Calculated properties

Within RPBE on rescaled r2SCAN geometries, an extra F atom in amorphous Ti37Al27C36 (in one cell, at the highest saddle of the easiest endless path, with nearby atoms Al 1.73, Ti 2.01, Al 2.54 Å away, without zero-point energy) (remark: not checked against measurements; a site's energy may be too low, if the glass itself settled; a cell of the glass isn't fully settled; the settled glass's own saddles weren't calculated, which makes the barrier unsure; a most stable site has a host atom moved to another place, and a lower one may have been missed; for H in metallic glasses such barriers are mostly above the measured ones; a learned potential made the glass) is found to have a diffusion energy barrier of 1.59 eV.